Compound & Symmetry & Case & Theory & E_vac − E_CBM [eV] \\
\hline
chalcopyrite CuAlSe2 & No. 122 & (110) face, thickness t = 6.0 Å & RPBE & 4.55 \\